Calculated properties

Formula	System	Functional	Remark	Nitrogen 1s ionisation energy referred to the adsorbate-free surface's vacuum level after calibration against a single measured line [eV]	N 1s binding energy shift relative to the substrate peak [eV]
amorphous Si₃N₄ with NH₂ and NH surface densities of 4.3 and 4.3 nm⁻², respectively	surface N atom (bonded to 2 H and Si, and to Sn of the adsorbate; donating 2 H bonds to N; 0.9 Å below the adsorbate-free surface's top heavy atom) beside intact adsorbed Sn(NMe2)4, coverage 0.86 per nm²	HSE06 ΔSCF on r²SCAN+rVV10 geometries	its lab check passed, but had no case like this; one small patch, and a learned potential made the glass; the surface is metastable, as it has a lower form; partly dissociated, with a bond stretched by over 18%; a bond of the surface opens	402.97	1.90